Simulation summary

Al2NP in R3m, Ge substituting for P, 1 in 7 | PET-OMAD-S (machine-learned potential) | substitution energy: 1.87 eV
KI in #71, Te_{I} defect, under -2.25% of biaxial strain in the (110) plane, 1 in 16 | SevenNet-l3i5 (machine-learned potential) | substitution energy: 2.15 eV
Be3CuO4 in Amm2, N substituting for O (next to 4 Be), 1 in 16 | SevenNet-0 (machine-learned potential) | substitution energy: 4.84 eV
Ga4TeSe2S in P3m1, In substituting for Ga (site 1 of 4), 1 in 16 | PBEsol+D3(BJ) (remark: doubtful: it includes the strain energy of another functional's geometry) | substitution energy: 0.47 eV
AlZnScO4 in #160, In_{Sc} defect, 1 in 4 | optB88-vdW (remark: doubtful: it includes the strain energy of another functional's geometry) | substitution energy: 5.71 eV
ordered SrZr0.5Ti0.5O3 in #87, Cl_{O} defect (6-fold site), 1 in 24 | PBEsol | substitution energy: 3.81 eV
AuYGe in #36, Lu_{Y} defect, 1 in 8 | r2SCAN | substitution energy: 0.33 eV
InCuS2 in #194, Ge_{In} defect, 1 in 8 | SCAN (remark: doubtful: it includes the strain energy of another functional's geometry) | substitution energy: 1.69 eV
D022 TiAl3 in I4/mmm, Ge substituting for Al (site 2 of 2), 1 in 27 | PBE (remark: doubtful: it includes the strain energy of another functional's geometry) | substitution energy: 0.06 eV
AlFe in #221, Zn_{Al} defect, 1 in 16 | PBE | substitution energy: 1.09 eV
WMo7N8 in Pmm2, Ta substituting for Mo (site 3 of 5), 1 in 14 | PBEsol | substitution energy: -1.19 eV
Nb2Ba4O9 in #176, La_{Ba} defect (site 3 of 3), 1 in 8 | PBE (remark: doubtful: it includes the strain energy of another functional's geometry) | substitution energy: -0.27 eV
ordered Sn1.5GeSi0.5N4 in #44, Al_{Ge} defect, 1 in 4 | PBE | substitution energy: -1.66 eV
Ga3NPAs in #156, S_{As} defect, 1 in 4 | PET-OMAD-S (machine-learned potential) | substitution energy: -1.10 eV
Zn2MgO3 in #44, Mn_{Zn} defect, 1 in 10 | PBE | substitution energy: 0.22 eV
ordered PbS0.5Se0.25Te0.25 in #160, As_{Se} defect, 1 in 4 | PBE | substitution energy: 1.61 eV
ordered Ga0.5Al0.5 in #166, Pb_{Ga} defect, 1 in 25 | LDA (remark: doubtful: it includes the strain energy of another functional's geometry) | substitution energy: 0.89 eV
HfZrN in Pmn21, C substituting for N, 1 in 8 | PBEsol | substitution energy: 2.04 eV
ordered Sn0.25Si0.75C in #215, Ga_{Sn} defect, 1 in 4 | r2SCAN (remark: doubtful: it includes the strain energy of another functional's geometry) | substitution energy: -0.25 eV
AlB2N3 in I-4m2, Cd substituting for Al, 1 in 5 | MACE-MPA-0 (machine-learned potential) | substitution energy: 5.71 eV
C2As2Te in #164, Se_{Te} defect, 1 in 7 | LDA (remark: doubtful: it includes the strain energy of another functional's geometry) | substitution energy: -0.32 eV
Si4GeC3 in #215, B_{Ge} defect, 1 in 4 | PET-OMat-S (machine-learned potential) | substitution energy: -2.13 eV
delta-TiH2 in #225, W_{Ti} defect, 1 in 16 | PBEsol | substitution energy: 2.01 eV
BN in #36, Si_{N} defect, under +1% of biaxial strain in the (11-20) plane, 1 in 16 | PET-OMat-S (machine-learned potential) | substitution energy: 10.52 eV